tetragonal LaPd₅Al₂ (space group I4/mmm, no. 139); PET-MAD-S 1.6 (machine-learned potential); formation energy: -0.92 eV per atom
rhombohedral Mg₄Au₃Bi (space group R-3m, no. 166); GGA-PBEsol; formation energy: -0.44 eV per atom
rhombohedral AuSb (space group R-3m, no. 166); GGA-PBEsol; formation energy: -0.02 eV per atom
tetragonal NbPd (space group P4/mmm, no. 123); PET-MAD-S 1.6 (machine-learned potential); formation energy: -0.33 eV per atom
Ti2PtPdGa2 (space group P-6m2); SCAN+rVV10 (remark: doubtful: it includes the strain energy of another functional's geometry); formation energy: -0.90 eV per atom
monoclinic Ca₂Ni₂Ga₃ (space group C2/m, no. 12); GAM; formation energy: -0.32 eV per atom
tetragonal ordered Sr₀.₅Ca₀.₅Ag (space group P4/mmm, no. 123); HSE (remark: doubtful: it includes the strain energy of another functional's geometry); formation energy: -0.23 eV per atom
Y6AsSb5 (space group C2/m); HSE (remark: doubtful: it includes the strain energy of another functional's geometry); formation energy: -1.46 eV per atom
cubic SrIn₂O₄ (space group Fd-3m, no. 227); HSE; formation energy: -1.98 eV per atom
orthorhombic ordered Hf₀.₅Ti₀.₅Au₄Zn₃ (space group Cmmm, no. 65); WC (remark: doubtful: it includes the strain energy of another functional's geometry); formation energy: -0.29 eV per atom
rhombohedral Y₂Pt₆P (space group R-3m, no. 166); r²SCAN; formation energy: -1.11 eV per atom
tetragonal Hf₃FeRh₂ (space group P4/mmm, no. 123); PET-OMat-S (machine-learned potential); formation energy: -0.68 eV per atom
tetragonal TiV₂N (space group P4/nmm, no. 129); HSE (remark: doubtful: it includes the strain energy of another functional's geometry); formation energy: -0.98 eV per atom
rhombohedral Ta₂W₃ (space group R-3m, no. 166); HSE (remark: doubtful: it includes the strain energy of another functional's geometry); formation energy: -0.12 eV per atom
monoclinic Fe₂Pt₂Ni₅ (space group C2/m, no. 12); vdW-DF-cx (remark: doubtful: it includes the strain energy of another functional's geometry); formation energy: -0.03 eV per atom
orthorhombic ordered Sr₀.₅Ca₀.₅PtAl₃ (space group Amm2, no. 38); PET-OMAD-S (machine-learned potential); formation energy: -0.66 eV per atom
monoclinic Mg₅Pd₆Sn (space group P2/m, no. 10); HSE (remark: doubtful: it includes the strain energy of another functional's geometry); formation energy: -0.86 eV per atom
tetragonal TbRh₂Ge₂ (space group I4/mmm, no. 139); GGA-PBEsol; formation energy: -0.92 eV per atom
trigonal Ti₃Re₈Al (space group P3m1, no. 156); LAK (remark: doubtful: it includes the strain energy of another functional's geometry); formation energy: -0.27 eV per atom
MgSc2Pd3 (space group P4/mmm); GGA-PBEsol; formation energy: -0.84 eV per atom
monoclinic Zr₂Sn₃Se₁₀ (space group C2/m, no. 12); r²SCAN+D3(BJ); formation energy: -0.88 eV per atom
Ca4Mg6ZnIn3 (space group P1); PET-MAD-S 1.6 (machine-learned potential); formation energy: -0.30 eV per atom
orthorhombic ordered Ba₀.₅Sr₀.₅ZnO₂ (space group Amm2, no. 38); MS1; formation energy: -2.12 eV per atom
hexagonal CaNiCu₄ (space group P-6m2, no. 187); HSE; formation energy: -0.09 eV per atom